Calculated properties

## Rb3GaP2 (space group Ibam)
r2SCAN+rVV10 shifted to the HSE06 gap results
real part of the refractive index for E ∥ a at 589 nm: 3.06
refractive index n along [010] at λ = 589 nm: 2.89
refractive index n_c at 589 nm: 2.92

## BaCa₂CoF₈ (space group P2/m)
r2SCAN+U shifted to the HSE06 gap results
refractive index n at 29° from [100] (λ = 589 nm): 1.52
refractive index at 589 nm in a direction 3° from the b axis: 1.53
refractive index (589 nm, 34° from c): 1.53

## BiFeO₄ (space group I4₁/a)
r2SCAN+U shifted to the HSE06 gap results
refractive index at 589 nm (E ⊥ c): 3.46
refractive index n_c at 589 nm: 2.76

## CaY₂Se₄ (space group Cmcm)
r2SCAN+rVV10 shifted to the HSE06 gap results
real part of the refractive index for E ∥ a at 589 nm: 2.76
refractive index n along [010] at λ = 589 nm: 2.75
refractive index n_c at 589 nm: 2.67